First-principles data

[r2SCAN with HSE06 band edges] BaGaSnH (barium gallium tin hydride) [P3m1], Ba vacancy (VBa): (0/−2) level relative to the valence band maximum = 0.13 eV, (0/−2) level's depth below the conduction band minimum = 0.69 eV
[r2SCAN meta-GGA] cubic SrHfO3 [Pm-3m], (110) surface, ending in half a plane of O over SrHfO, from the bulk band edges: ionisation energy = 6.3 eV
[r2SCAN meta-GGA] intermetallic RuIn3 [P42/mnm], (001) facet, terminated by half a plane of In over In, from the bulk band edges: electron affinity (EA) = 3.7 eV
[PBE0] zircon-type HfSiO4, Si–H defect pair (Si_Hf–H_i): (+2/+1) level relative to the valence band maximum = 0.72 eV, (+1/−1) level relative to the valence band maximum = 4.35 eV
[HSE06 hybrid DFT] Ba2WO5 [Pnma], (001) surface, ending in Ba over O, from the bulk band edges: ionisation energy = 4.7 eV
[r2SCAN meta-GGA] ScCoSi2 (scandium cobalt silicide) [Cmcm], (001) facet, terminated by Si over ScCo: isotropic part of the surface stress tensor (positive for tension) = 1.0 N/m
[HSE06 hybrid DFT] ZnO (zinc oxide), Hf interstitial migration, q = +4: migration energy for two-dimensional diffusion in the (0 0 1) plane = 1.94 eV
[HSE06 hybrid DFT] Li8TaNb7O24 (lithium tantalum niobium oxide) [R3], (10-10) facet, terminated by 4 O over Li4TaNb3O4, from the bulk band edges: ionisation energy = 8.5 eV